Simulation summary

Cu3Pt in Pm-3m
functional: PET-OMAD-S (machine-learned potential)
remark: without LO-TO splitting
top zone-centre optical mode: 234 cm-1

tetragonal CsAuS2 in P4/mbm
functional: BEEF-vdW
isotropic shear modulus μ (Hill approximation): 10.65 GPa
VRH Young's modulus: 27.24 GPa
elastic stiffness c11: 27.40 GPa
elastic stiffness c12: 12.03 GPa
elastic stiffness c13: 7.89 GPa

cubic aluminum monoselenide in Fm-3m
functional: r²SCAN
remark: without LO-TO splitting
top zone-centre optical mode: 112 cm-1

tetragonal ordered Mg0.5Cd0.25Zn0.25Te in I-4
functional: mTASK
hole eff. mass (directional harmonic avg.): 0.420 m_e